At the r²SCAN level, YCrAl5 (P4/mmm) shows a position of the reflectivity dip of 500 nm and a R_min at the reflectivity dip of 49 %.
At the r²SCAN level, MnNiCuIn (F-43m) shows a position of the reflectivity dip of 430 nm and a R_min at the reflectivity dip of 38 %.
At the r²SCAN level, HfCoIn5 (P4/mmm) shows a position of the reflectivity dip of 650 nm and a R_min at the reflectivity dip of 51 %.
According to r²SCAN+rVV10, Cs3Au2Br7 (I4/mmm) has a position of the reflectivity dip of 550 nm and a R_min at the reflectivity dip of 7 %.
At the r²SCAN level, Ni6ZnAl5 (Cmmm) shows a position of the reflectivity dip of 490 nm and a R_min at the reflectivity dip of 35 %.
At the r²SCAN+rVV10 level, BaSn2Bi (Cmcm) shows a position of the reflectivity dip of 690 nm and a R_min at the reflectivity dip of 53 %.
At the r²SCAN level, Ca2Pd2Pt (Immm) shows a position of the reflectivity dip of 580 nm and a R_min at the reflectivity dip of 42 %.
According to r²SCAN+U, MnNpO4 (Cmmm) has a position of the reflectivity dip of 410 nm and a R_min at the reflectivity dip of 18 %.
According to r²SCAN, Ca2Ag3InSn4 (P-4m2) has a position of the reflectivity dip of 660 nm and a R_min at the reflectivity dip of 50 %.
According to r²SCAN, semi-Heusler copper manganese antimonide has a position of the reflectivity dip of 580 nm and a R_min at the reflectivity dip of 47 %.
According to r²SCAN+rVV10, La6AgSe5 (C2/m) has a position of the reflectivity dip of 520 nm and a R_min at the reflectivity dip of 15 %.
According to r²SCAN, TiWMoMn (F-43m) has a position of the reflectivity dip of 600 nm and a R_min at the reflectivity dip of 56 %.
According to r²SCAN, ZnGa8 (I4/mmm) has a position of the reflectivity dip of 580 nm and a R_min at the reflectivity dip of 88 %.
According to r²SCAN, YNiP2 (I-4m2) has a position of the reflectivity dip of 720 nm and a R_min at the reflectivity dip of 41 %.
According to r²SCAN, ZrFe2SiP (I4mm) has a position of the reflectivity dip of 490 nm and a R_min at the reflectivity dip of 38 %.
At the r²SCAN+rVV10 level, La4PS3 (Pm-3m) shows a position of the reflectivity dip of 600 nm and a R_min at the reflectivity dip of 11 %.
According to r²SCAN+rVV10, K3Po2S (P-62m) has a position of the reflectivity dip of 400 nm and a R_min at the reflectivity dip of 10 %.
According to r²SCAN, NbCoAl (P-62m) has a position of the reflectivity dip of 610 nm and a R_min at the reflectivity dip of 57 %.
At the r²SCAN level, ScCd2Sn (P4/mmm) shows a position of the reflectivity dip of 430 nm and a R_min at the reflectivity dip of 51 %.
According to r²SCAN, ordered TaW0.2Mo0.8 (P4/mmm) has a position of the reflectivity dip of 480 nm and a R_min at the reflectivity dip of 47 %.
At the r²SCAN level, L21 Co2HfGa shows a position of the reflectivity dip of 540 nm and a R_min at the reflectivity dip of 44 %.
At the r²SCAN level, Sr3Pd4P4 (Pmmm) shows a position of the reflectivity dip of 550 nm and a R_min at the reflectivity dip of 32 %.
According to r²SCAN, ScZrAu2 (P4/mmm) has a position of the reflectivity dip of 440 nm and a R_min at the reflectivity dip of 30 %.
At the r²SCAN level, YScAg2 (Fm-3m) shows a position of the reflectivity dip of 440 nm and a R_min at the reflectivity dip of 24 %.
At the r²SCAN level, Heusler Pd2TiAl (Fm-3m) shows a position of the reflectivity dip of 420 nm and a R_min at the reflectivity dip of 33 %.
At the r²SCAN level, TaPd5Al4 (P4/mmm) shows a position of the reflectivity dip of 460 nm and a R_min at the reflectivity dip of 29 %.
According to r²SCAN, Mg6AgZn5 (Cmmm) has a position of the reflectivity dip of 490 nm and a R_min at the reflectivity dip of 77 %.
According to r²SCAN, Rb3NaPb2F9 (P-3m1) has a position of the reflectivity dip of 510 nm and a R_min at the reflectivity dip of 3 %.
At the r²SCAN+rVV10 level, SrLa5Se6 (C2/m) shows a position of the reflectivity dip of 420 nm and a R_min at the reflectivity dip of 7 %.
At the r²SCAN level, Zr6RhAl2 (P-62m) shows a position of the reflectivity dip of 520 nm and a R_min at the reflectivity dip of 52 %.
At the r²SCAN level, FeCoIrGa (F-43m) shows a position of the reflectivity dip of 430 nm and a R_min at the reflectivity dip of 47 %.
According to r²SCAN, BaZnGa (Cmce) has a position of the reflectivity dip of 490 nm and a R_min at the reflectivity dip of 37 %.